Computed values

DFT-r2SCAN run on tetragonal Ti2WMn3 (P4/mmm, #123) finished: calculated band gap = 0.00 eV
DFT-PBEsol run on orthorhombic SrNiPdAlSi (Pma2, #28), with the lattice vectors of SrNiPdGaSi finished: calculated band gap = 0.00 eV
DFT-r2SCAN run on rhombohedral Hf5Ga2C3 (R-3m, #166), +0.8% (10-10) biaxial strain finished: calculated band gap = 0.00 eV
PBE0-1/3 run on triclinic C36H30Se6 (P-1, #2) finished: calculated band gap = 2.89 eV